Computed values

formula & space group & functional & density of states N(E) averaged over approximately E_F ± 0.4 eV [states/eV per atom] \\
\hline
orthorhombic La₂Au & No. 62 & r²SCAN+rVV10 & 0.880 \\